Calculated properties

ordered Mg₀.₂₅Zn₀.₇₅Se in I4̄2m / LDA / calculated largest energy gap near the Fermi level 1.296 eV / calculated ε(lowest unoccupied) − ε(highest occupied) 1.296 eV